Computed values

We ran RPBE at r2SCAN's lattice on the S_O–C_O complex in baddeleyite-type HfO2 (C1-symmetric defect at the 3-fold O site, q = +1) and found that its C-S bond distance at the defect site is 1.731 Å.